LAK with a full core hole on r2SCAN geometries gives the mean spectrum of 8 random O atoms in low-density amorphous InGaZnO$_4$ (4.75 g/cm³) (quenched structure 7, no defects, broadening of 1 eV, energy axis shifted so the ZnO peak matches experiment) (remark: such values missed their lab check; a learned potential made the glass) an onset of the O K-edge absorption (where the cross-section reaches 0.25 Mb) of 531.70 eV, a centroid of the O K-edge absorption (over 528 to 548 eV) of 538.61 eV and a peak energy of the O K-edge absorption (the only peak) of 534.8 eV. r2SCAN with half a core hole predicts that an O atom (neighbours Ga at 1.96 Å (which has 4 O), Ga at 1.97 Å (4 O), In at 2.18 Å (5 O), In at 2.38 Å (6 O); 2.25 Å from the defect) at an O vacancy (charge +2; the missing O was bonded to 1 In and 2 Ga; nearest metals Ga at 2.1 Å, In at 2.3 Å, Ga at 3.1 Å, Ga at 3.5 Å and In at 3.6 Å) in amorphous In-Ga mixed oxide with a molar In-to-Ga ratio of 1:5 (1 eV line broadening, absolute energy scale set by the measured peak of ZnO) (remark: such values missed their lab check; a learned potential made the glass) has an onset of the O K-edge absorption (where the cross-section reaches 0.25 Mb) of 532.56 eV, a centroid of the O K-edge absorption (over 528 to 548 eV) of 538.60 eV, a peak energy of the O K-edge absorption (1st of 3 peaks) of 534.3 eV, a peak energy of the O K-edge absorption (2nd of 3 peaks) of 536.9 eV and a peak energy of the O K-edge absorption (3rd of 3 peaks) of 540.5 eV. r2SCAN with half a core hole predicts that an O atom (neighbours Zn at 1.92 Å (which has 4 O), Zn at 1.97 Å (4 O), Zn at 2.03 Å (3 O), Zn at 2.04 Å (4 O); 3.44 Å from the defect) at an O vacancy (charge 0; the missing O was bonded to 4 Zn; nearest metals Zn at 1.6 Å, Zn at 1.9 Å, Zn at 1.9 Å, Zn at 3.0 Å and In at 3.6 Å) in amorphous In-Ga-Zn oxide (In:Ga:Zn = 1:1:4) (1 eV broadening, energy scale calibrated to ZnO's measured peak) (remark: such values missed their lab check; a learned potential made the glass) has an onset of the O K-edge absorption (where the cross-section reaches 0.25 Mb) of 531.73 eV, a centroid of the O K-edge absorption (over 528 to 548 eV) of 538.54 eV and a peak energy of the O K-edge absorption (the only peak) of 535.9 eV. LAK with a full core hole on r2SCAN geometries gives an O atom (neighbours In at 2.07 Å (which has 6 O), In at 2.09 Å (6 O), In at 2.13 Å (6 O)) in amorphous In-Ga oxide (In:Ga = 2:1) (defect-free, quenched sample 7, 1 eV broadening, energy scale calibrated to ZnO's measured peak) (remark: such values missed their lab check; a learned potential made the glass) an onset of the O K-edge absorption (where the cross-section reaches 0.25 Mb) of 531.51 eV, a centroid of the O K-edge absorption (over 528 to 548 eV) of 538.56 eV, a peak energy of the O K-edge absorption (1st of 2 peaks) of 533.3 eV and a peak energy of the O K-edge absorption (2nd of 2 peaks) of 545.9 eV. LAK with a full core hole on r2SCAN geometries gives an O atom (of a hydroxyl; neighbours Zn at 2.14 Å (which has 5 O), In at 2.18 Å (5 O), In at 2.36 Å (6 O), In at 2.50 Å (6 O); H at 0.978 Å; 0.98 Å from the defect) at interstitial H (charge +1; as a hydroxyl; nearest metals In at 2.3 Å, In at 2.5 Å, In at 2.6 Å, Zn at 2.7 Å and In at 2.8 Å) in a-InGaZnO (In:Ga:Zn = 3:2:1) (1 eV line broadening, absolute energy scale set by the measured peak of ZnO) (remark: such values missed their lab check; a learned potential made the glass) an onset of the O K-edge absorption (where the cross-section reaches 0.25 Mb) of 533.56 eV, a centroid of the O K-edge absorption (over 528 to 548 eV) of 539.52 eV, a peak energy of the O K-edge absorption (1st of 3 peaks) of 537.9 eV, a peak energy of the O K-edge absorption (2nd of 3 peaks) of 541.1 eV and a peak energy of the O K-edge absorption (3rd of 3 peaks) of 546.2 eV. LAK with a full core hole on r2SCAN geometries gives an O atom (neighbours Ga at 1.90 Å (which has 4 O), Zn at 1.98 Å (4 O), Zn at 1.99 Å (4 O), Zn at 2.03 Å (4 O)) in amorphous Ga-Zn mixed oxide with a molar Ga-to-Zn ratio of 1:1 (quenched structure 7, no defects, broadening of 1 eV, energy axis shifted so the ZnO peak matches experiment) (remark: such values missed their lab check; a learned potential made the glass) an onset of the O K-edge absorption (where the cross-section reaches 0.25 Mb) of 532.67 eV, a centroid of the O K-edge absorption (over 528 to 548 eV) of 538.52 eV, a peak energy of the O K-edge absorption (1st of 2 peaks) of 535.4 eV and a peak energy of the O K-edge absorption (2nd of 2 peaks) of 538.3 eV. LAK with a full core hole on r2SCAN geometries predicts that an O atom (neighbours Ga at 1.89 Å (which has 4 O), In at 2.09 Å (5 O), In at 2.11 Å (5 O)) in a-InGaZnO (In:Ga:Zn = 2:1:1) (quenched structure 6, no defects, broadening of 1 eV, energy axis shifted so the ZnO peak matches experiment) (remark: such values missed their lab check; a learned potential made the glass) has an onset of the O K-edge absorption (where the cross-section reaches 0.25 Mb) of 531.80 eV, a centroid of the O K-edge absorption (over 528 to 548 eV) of 538.53 eV, a peak energy of the O K-edge absorption (1st of 3 peaks) of 533.0 eV, a peak energy of the O K-edge absorption (2nd of 3 peaks) of 536.1 eV and a peak energy of the O K-edge absorption (3rd of 3 peaks) of 537.8 eV. LAK with a full core hole on r2SCAN geometries predicts that an O atom (neighbours Ga at 1.87 Å (which has 4 O), In at 2.25 Å (5 O), In at 2.25 Å (5 O), In at 2.41 Å (6 O)) in amorphous In-Ga-Zn oxide (In:Ga:Zn = 2:3:1) (defect-free, quenched sample 5, 1 eV broadening, energy scale calibrated to ZnO's measured peak) (remark: such values missed their lab check; a learned potential made the glass) has an onset of the O K-edge absorption (where the cross-section reaches 0.25 Mb) of 531.73 eV, a centroid of the O K-edge absorption (over 528 to 548 eV) of 538.41 eV, a peak energy of the O K-edge absorption (1st of 4 peaks) of 533.1 eV, a peak energy of the O K-edge absorption (2nd of 4 peaks) of 536.0 eV, a peak energy of the O K-edge absorption (3rd of 4 peaks) of 540.7 eV and a peak energy of the O K-edge absorption (4th of 4 peaks) of 544.0 eV. r2SCAN with half a core hole predicts that the O atom (of those within 4 Å) whose 1s level changes most at an O vacancy (charge 0) in amorphous In2O3 (remark: such values missed their lab check; a learned potential made the glass; most sites may ionize in a larger cell; some sites aren't minima in HSE06; some sites include a lasting rearrangement of the glass) has an onset of the O K-edge absorption (where the cross-section reaches 0.25 Mb, with 1 eV broadening, calibrated to ZnO's measured peak, mean over 21 sites) of 530.84 eV, an onset of the O K-edge absorption (where the cross-section reaches 0.25 Mb, with 1 eV broadening, calibrated to ZnO's measured peak, lowest of 21 sites) of 530.04 eV, an onset of the O K-edge absorption (where the cross-section reaches 0.25 Mb, with 1 eV broadening, calibrated to ZnO's measured peak, highest of 21 sites) of 531.29 eV, a scatter (1σ) of the onset of the O K-edge absorption (over 21 sites) of 0.32 eV, an onset of the O K-edge absorption (where the cross-section reaches 0.25 Mb, with 1 eV broadening, calibrated to ZnO's measured peak, mean over the 8 sites where it's bonded to 3 In) of 530.74 eV and an onset of the O K-edge absorption (where the cross-section reaches 0.25 Mb, with 1 eV broadening, calibrated to ZnO's measured peak, mean over the 13 sites where it's bonded to 4 In) of 530.91 eV. r2SCAN with a full core hole predicts that an O atom (of a hydroxyl; neighbours Ga at 1.88 Å (which has 4 O), Zn at 1.96 Å (4 O); H at 0.993 Å; 0.99 Å from the defect) at interstitial H (charge +1; as a hydroxyl; nearest metals Zn at 2.4 Å, Ga at 2.4 Å, Zn at 2.5 Å, Zn at 2.7 Å and Ga at 2.9 Å) in amorphous Ga-Zn mixed oxide with a molar Ga-to-Zn ratio of 1:2 (1 eV line broadening, absolute energy scale set by the measured peak of ZnO) (remark: such values missed their lab check; a learned potential made the glass) has an onset of the O K-edge absorption (where the cross-section reaches 0.25 Mb) of 533.87 eV, a centroid of the O K-edge absorption (over 528 to 548 eV) of 539.74 eV, a peak energy of the O K-edge absorption (1st of 2 peaks) of 536.1 eV and a peak energy of the O K-edge absorption (2nd of 2 peaks) of 538.7 eV. r2SCAN with half a core hole gives a random O atom in amorphous Ga-Zn mixed oxide with a molar Ga-to-Zn ratio of 2:1 (no defects introduced) (remark: such values missed their lab check; a learned potential made the glass) an onset of the O K-edge absorption (where the cross-section reaches 0.25 Mb, with 1 eV broadening, calibrated to ZnO's measured peak, mean over 64 sites) of 532.76 eV, an onset of the O K-edge absorption (where the cross-section reaches 0.25 Mb, with 1 eV broadening, calibrated to ZnO's measured peak, lowest of 64 sites) of 531.74 eV, an onset of the O K-edge absorption (where the cross-section reaches 0.25 Mb, with 1 eV broadening, calibrated to ZnO's measured peak, highest of 64 sites) of 533.59 eV, a scatter (1σ) of the onset of the O K-edge absorption (over 64 sites) of 0.43 eV, an onset of the O K-edge absorption (where the cross-section reaches 0.25 Mb, with 1 eV broadening, calibrated to ZnO's measured peak, mean over the 30 sites where it's bonded to 2 Ga and 1 Zn) of 532.75 eV and an onset of the O K-edge absorption (where the cross-section reaches 0.25 Mb, with 1 eV broadening, calibrated to ZnO's measured peak, mean over the 4 sites where it's bonded to 2 Ga and 2 Zn) of 532.86 eV. r2SCAN with a full core hole predicts that an O atom (neighbours Zn at 1.89 Å (which has 3 O), Zn at 2.06 Å (4 O), Zn at 2.06 Å (4 O), In at 2.25 Å (5 O); 1.57 Å from the defect) at an O vacancy (charge +2; the missing O was bonded to 1 In and 3 Zn; nearest metals Zn at 2.1 Å, Zn at 2.1 Å, In at 2.5 Å, Zn at 2.8 Å and In at 3.3 Å) in amorphous In-Zn mixed oxide with a molar In-to-Zn ratio of 1:3 (1 eV line broadening, absolute energy scale set by the measured peak of ZnO) (remark: such values missed their lab check; a learned potential made the glass) has an onset of the O K-edge absorption (where the cross-section reaches 0.25 Mb) of 531.99 eV, a centroid of the O K-edge absorption (over 528 to 548 eV) of 538.46 eV, a peak energy of the O K-edge absorption (1st of 4 peaks) of 533.9 eV, a peak energy of the O K-edge absorption (2nd of 4 peaks) of 536.2 eV, a peak energy of the O K-edge absorption (3rd of 4 peaks) of 540.6 eV and a peak energy of the O K-edge absorption (4th of 4 peaks) of 544.2 eV. r2SCAN with a full core hole predicts that an O atom (of a hydroxyl; neighbours In at 2.07 Å (which has 5 O), In at 2.15 Å (6 O); H at 0.989 Å; 0.99 Å from the defect) at interstitial H (charge +1; as a hydroxyl; nearest metals Zn at 2.4 Å, In at 2.6 Å, In at 2.7 Å, In at 2.7 Å and Zn at 3.0 Å) in amorphous In-Zn mixed oxide with a molar In-to-Zn ratio of 2:1 (1 eV line broadening, absolute energy scale set by the measured peak of ZnO) (remark: such values missed their lab check; a learned potential made the glass; includes a lasting rearrangement of the glass) has an onset of the O K-edge absorption (where the cross-section reaches 0.25 Mb) of 533.65 eV, a centroid of the O K-edge absorption (over 528 to 548 eV) of 539.20 eV, a peak energy of the O K-edge absorption (1st of 2 peaks) of 535.5 eV and a peak energy of the O K-edge absorption (2nd of 2 peaks) of 538.1 eV. r2SCAN with a full core hole predicts that an O atom (neighbours Zn at 1.94 Å (which has 5 O), Zn at 1.95 Å (4 O), Zn at 1.98 Å (4 O), Ga at 2.24 Å (5 O)) in amorphous In-Ga-Zn oxide (In:Ga:Zn = 2:1:3) (defect-free, quenched sample 5, 1 eV broadening, energy scale calibrated to ZnO's measured peak) (remark: such values missed their lab check; a learned potential made the glass) has an onset of the O K-edge absorption (where the cross-section reaches 0.25 Mb) of 532.10 eV, a centroid of the O K-edge absorption (over 528 to 548 eV) of 538.59 eV, a peak energy of the O K-edge absorption (1st of 2 peaks) of 534.7 eV and a peak energy of the O K-edge absorption (2nd of 2 peaks) of 541.9 eV. r2SCAN with half a core hole predicts that an O atom (neighbours Ga at 1.84 Å (which has 4 O), Ga at 1.87 Å (4 O), Ga at 1.97 Å (5 O); 3.14 Å from the defect) at an O vacancy (charge +2; the missing O was bonded to 3 Ga; nearest metals Ga at 1.5 Å, Ga at 2.0 Å, Ga at 2.8 Å, Ga at 3.0 Å and Ga at 3.4 Å) in amorphous Ga-Zn mixed oxide with a molar Ga-to-Zn ratio of 5:1 (1 eV line broadening, absolute energy scale set by the measured peak of ZnO) (remark: such values missed their lab check; a learned potential made the glass) has an onset of the O K-edge absorption (where the cross-section reaches 0.25 Mb) of 533.06 eV, a centroid of the O K-edge absorption (over 528 to 548 eV) of 539.34 eV, a peak energy of the O K-edge absorption (1st of 2 peaks) of 538.0 eV and a peak energy of the O K-edge absorption (2nd of 2 peaks) of 540.5 eV. r2SCAN with half a core hole gives an O atom (neighbours Zn at 1.90 Å (which has 4 O), Zn at 1.92 Å (4 O), Zn at 2.00 Å (3 O), Zn at 2.00 Å (4 O); 2.61 Å from the defect) at an O vacancy (charge 0; the missing O was bonded to 4 Zn; nearest metals Zn at 1.6 Å, Zn at 1.7 Å, Zn at 1.8 Å, Zn at 2.5 Å and In at 3.0 Å) in amorphous In-Zn mixed oxide with a molar In-to-Zn ratio of 1:5 (1 eV line broadening, absolute energy scale set by the measured peak of ZnO) (remark: such values missed their lab check; a learned potential made the glass; it may ionize in a larger cell) an onset of the O K-edge absorption (where the cross-section reaches 0.25 Mb) of 531.87 eV, a centroid of the O K-edge absorption (over 528 to 548 eV) of 538.94 eV, a peak energy of the O K-edge absorption (1st of 3 peaks) of 533.7 eV, a peak energy of the O K-edge absorption (2nd of 3 peaks) of 538.1 eV and a peak energy of the O K-edge absorption (3rd of 3 peaks) of 545.3 eV. r2SCAN with half a core hole gives a random O atom in amorphous In-Zn oxide (In:Zn = 1:1) (defect-free) (remark: such values missed their lab check; a learned potential made the glass) an onset of the O K-edge absorption (where the cross-section reaches 0.25 Mb, with 1 eV broadening, calibrated to ZnO's measured peak, mean over 56 sites) of 531.48 eV, an onset of the O K-edge absorption (where the cross-section reaches 0.25 Mb, with 1 eV broadening, calibrated to ZnO's measured peak, lowest of 56 sites) of 530.56 eV, an onset of the O K-edge absorption (where the cross-section reaches 0.25 Mb, with 1 eV broadening, calibrated to ZnO's measured peak, highest of 56 sites) of 532.22 eV, a scatter (1σ) of the onset of the O K-edge absorption (over 56 sites) of 0.40 eV, an onset of the O K-edge absorption (where the cross-section reaches 0.25 Mb, with 1 eV broadening, calibrated to ZnO's measured peak, mean over the 3 sites where it's bonded to 2 In and 1 Zn) of 530.80 eV and an onset of the O K-edge absorption (where the cross-section reaches 0.25 Mb, with 1 eV broadening, calibrated to ZnO's measured peak, mean over the 20 sites where it's bonded to 2 In and 2 Zn) of 531.63 eV. r2SCAN with a full core hole predicts that the O atom (of those within 4 Å) whose 1s level changes most at an O vacancy (charge 0) in a-InGaZnO (In:Ga:Zn = 10:1:1) (remark: such values missed their lab check; a learned potential made the glass; some sites may ionize in a larger cell; some sites aren't minima in HSE06; some sites include a lasting rearrangement of the glass) has an onset of the O K-edge absorption (where the cross-section reaches 0.25 Mb, with 1 eV broadening, calibrated to ZnO's measured peak, mean over the 8 sites where it's bonded to 4 In) of 531.16 eV, a centroid of the O K-edge absorption (over 528 to 548 eV, with 1 eV broadening, calibrated to ZnO's measured peak, mean over 26 sites) of 538.25 eV, a centroid of the O K-edge absorption (over 528 to 548 eV, with 1 eV broadening, calibrated to ZnO's measured peak, lowest of 26 sites) of 537.98 eV, a centroid of the O K-edge absorption (over 528 to 548 eV, with 1 eV broadening, calibrated to ZnO's measured peak, highest of 26 sites) of 538.84 eV, a scatter (1σ) of the centroid of the O K-edge absorption (over 26 sites) of 0.24 eV and a centroid of the O K-edge absorption (over 528 to 548 eV, with 1 eV broadening, calibrated to ZnO's measured peak, mean over the 4 sites where it's bonded to 2 In and 1 Ga) of 538.48 eV. r2SCAN with half a core hole predicts that an O atom (neighbours In at 2.04 Å (which has 5 O), In at 2.07 Å (6 O), In at 2.11 Å (5 O)) in amorphous In-Zn oxide (In:Zn = 5:1) (defect-free, quenched sample 5, rearranged to a lower form, 1 eV broadening, energy scale calibrated to ZnO's measured peak) (remark: such values missed their lab check; a learned potential made the glass) has an onset of the O K-edge absorption (where the cross-section reaches 0.25 Mb) of 530.90 eV, a centroid of the O K-edge absorption (over 528 to 548 eV) of 538.62 eV, a peak energy of the O K-edge absorption (1st of 4 peaks) of 534.0 eV, a peak energy of the O K-edge absorption (2nd of 4 peaks) of 537.0 eV, a peak energy of the O K-edge absorption (3rd of 4 peaks) of 539.6 eV and a peak energy of the O K-edge absorption (4th of 4 peaks) of 542.4 eV. r2SCAN with half a core hole gives the O atom (of those within 4 Å) whose 1s level changes most at an O vacancy (charge 0) in a-InGaZnO (In:Ga:Zn = 1:3:6) (remark: such values missed their lab check; a learned potential made the glass; some sites may ionize in a larger cell; some sites include a lasting rearrangement of the glass) an onset of the O K-edge absorption (where the cross-section reaches 0.25 Mb, with 1 eV broadening, calibrated to ZnO's measured peak, mean over the 9 sites where it's bonded to 1 Ga and 3 Zn) of 531.93 eV, an onset of the O K-edge absorption (where the cross-section reaches 0.25 Mb, with 1 eV broadening, calibrated to ZnO's measured peak, mean over the 5 sites where it's bonded to 1 In, 1 Ga and 2 Zn) of 531.78 eV, an onset of the O K-edge absorption (where the cross-section reaches 0.25 Mb, with 1 eV broadening, calibrated to ZnO's measured peak, mean over the 3 sites where it's bonded to 1 In and 3 Zn) of 531.46 eV, a centroid of the O K-edge absorption (over 528 to 548 eV, with 1 eV broadening, calibrated to ZnO's measured peak, mean over 33 sites) of 538.82 eV, a centroid of the O K-edge absorption (over 528 to 548 eV, with 1 eV broadening, calibrated to ZnO's measured peak, lowest of 33 sites) of 538.17 eV and a centroid of the O K-edge absorption (over 528 to 548 eV, with 1 eV broadening, calibrated to ZnO's measured peak, highest of 33 sites) of 539.53 eV. r2SCAN with half a core hole gives an O atom (neighbours Zn at 1.96 Å (which has 4 O), In at 2.13 Å (5 O), In at 2.17 Å (6 O), In at 2.22 Å (5 O)) in amorphous In-Ga-Zn oxide (In:Ga:Zn = 5:1:6) (defect-free, quenched sample 7, 1 eV broadening, energy scale calibrated to ZnO's measured peak) (remark: such values missed their lab check; a learned potential made the glass) an onset of the O K-edge absorption (where the cross-section reaches 0.25 Mb) of 531.54 eV, a centroid of the O K-edge absorption (over 528 to 548 eV) of 538.57 eV, a peak energy of the O K-edge absorption (1st of 3 peaks) of 533.7 eV, a peak energy of the O K-edge absorption (2nd of 3 peaks) of 537.4 eV and a peak energy of the O K-edge absorption (3rd of 3 peaks) of 540.4 eV. r2SCAN with a full core hole predicts that an O atom (neighbours Ga at 1.85 Å (which has 4 O), Zn at 1.90 Å (4 O), Zn at 1.91 Å (4 O)) in amorphous In-Ga-Zn oxide (In:Ga:Zn = 1:3:2) (defect-free, quenched sample 6, 1 eV broadening, energy scale calibrated to ZnO's measured peak) (remark: such values missed their lab check; a learned potential made the glass) has an onset of the O K-edge absorption (where the cross-section reaches 0.25 Mb) of 532.38 eV, a centroid of the O K-edge absorption (over 528 to 548 eV) of 538.76 eV, a peak energy of the O K-edge absorption (1st of 4 peaks) of 535.6 eV, a peak energy of the O K-edge absorption (2nd of 4 peaks) of 538.4 eV, a peak energy of the O K-edge absorption (3rd of 4 peaks) of 543.1 eV and a peak energy of the O K-edge absorption (4th of 4 peaks) of 545.5 eV. r2SCAN with a full core hole predicts that an O atom (neighbours Ga at 1.83 Å (which has 4 O), Zn at 1.97 Å (3 O), In at 2.13 Å (4 O); 2.75 Å from the defect) at an O vacancy (charge 0; the missing O was bonded to 2 In and 1 Zn; nearest metals In at 1.7 Å, In at 1.9 Å, Zn at 2.0 Å, Zn at 2.9 Å and Ga at 3.6 Å) in amorphous In-Ga-Zn oxide (In:Ga:Zn = 2:1:2) (1 eV broadening, energy scale calibrated to ZnO's measured peak) (remark: such values missed their lab check; a learned potential made the glass) has an onset of the O K-edge absorption (where the cross-section reaches 0.25 Mb) of 531.88 eV, a centroid of the O K-edge absorption (over 528 to 548 eV) of 538.19 eV, a peak energy of the O K-edge absorption (1st of 3 peaks) of 534.6 eV, a peak energy of the O K-edge absorption (2nd of 3 peaks) of 536.4 eV and a peak energy of the O K-edge absorption (3rd of 3 peaks) of 544.7 eV. r2SCAN with half a core hole predicts that an O atom (neighbours Ga at 1.82 Å (which has 4 O), Ga at 1.94 Å (5 O), Ga at 1.98 Å (6 O); 2.28 Å from the defect) at an O vacancy (charge +2; the missing O was bonded to 3 Ga; nearest metals Ga at 2.1 Å, Ga at 2.1 Å, Ga at 2.2 Å, Ga at 3.1 Å and Ga at 3.1 Å) in glassy Ga$_2$O$_3$ (1 eV line broadening, absolute energy scale set by the measured peak of ZnO) (remark: such values missed their lab check; a learned potential made the glass) has an onset of the O K-edge absorption (where the cross-section reaches 0.25 Mb) of 532.84 eV, a centroid of the O K-edge absorption (over 528 to 548 eV) of 539.40 eV, a peak energy of the O K-edge absorption (1st of 3 peaks) of 536.0 eV, a peak energy of the O K-edge absorption (2nd of 3 peaks) of 540.2 eV and a peak energy of the O K-edge absorption (3rd of 3 peaks) of 543.0 eV. LAK with a full core hole on r2SCAN geometries predicts that an O atom (neighbours Zn at 1.83 Å (which has 4 O), Zn at 1.90 Å (4 O), Zn at 1.90 Å (4 O); 3.15 Å from the defect) at an O vacancy (charge 0; the missing O was bonded to 4 Zn; nearest metals Zn at 1.4 Å, Zn at 1.9 Å, Zn at 1.9 Å, Ga at 3.3 Å and Zn at 3.5 Å) in amorphous Ga-Zn oxide (Ga:Zn = 1:5) (1 eV broadening, energy scale calibrated to ZnO's measured peak) (remark: such values missed their lab check; a learned potential made the glass) has an onset of the O K-edge absorption (where the cross-section reaches 0.25 Mb) of 531.65 eV, a centroid of the O K-edge absorption (over 528 to 548 eV) of 538.56 eV, a peak energy of the O K-edge absorption (1st of 3 peaks) of 533.3 eV, a peak energy of the O K-edge absorption (2nd of 3 peaks) of 536.6 eV and a peak energy of the O K-edge absorption (3rd of 3 peaks) of 545.9 eV.